According to HSE06, an O vacancy with 2 N in place of 2 O beside it near the interface of orthorhombic Hf0.5Zr0.5O2(100) on amorphous SiO2 (0.3 Å into the orthorhombic Hf0.5Zr0.5O2 from interface 1) (remark: one site in one model; a metastable level; the defect moves or rebonds away from this site; includes a wider rearrangement of the stack; this method missed its lab check) has a CTL (+2/+1) relative to the o-Hf0.5Zr0.5O2 VBM of 1.90 eV and a CTL (+1/0) relative to the o-Hf0.5Zr0.5O2 VBM of 1.68 eV.